Computed values

With r2SCAN, we obtain for CsSmO2 (P63/mmc) a crystal density of 6.70 g/cc and an E_compound − E_competing phases of -58 meV atom⁻¹.

Calculations on Ga1 Sb1 (I4/mmm) with r2SCAN yield a crystal density of 6.71 g/cc, an E_compound − E_competing phases of 315 meV atom⁻¹, a cohesive energy (E_coh) of 2.61 eV per atom and a DOS(EF) of 0.49 per eV per atom. In the lab, Ga1 Sb1 (F-43m) shows a density of 5.6 g/cm³ (solid at its melting point). In the lab, Ga1 Sb1 (zincblende, F-43m) shows a cohesive energy of 3 eV per atom.

With r2SCAN+rVV10, we obtain for Be1 Mo1 Ru1 (Ima2) a crystal density of 9.46 g/cc, an E_compound − E_competing phases of 1 meV atom⁻¹, a cohesive energy (E_coh) of 5.76 eV per atom and a DOS(EF) of 0.69 per eV per atom.

Calculations on Cu1 Mg30 Mn1 O32 (P4/mmm) with r2SCAN+U yield a crystal density of 3.77 g/cc and an E_compound − E_competing phases of 21 meV atom⁻¹.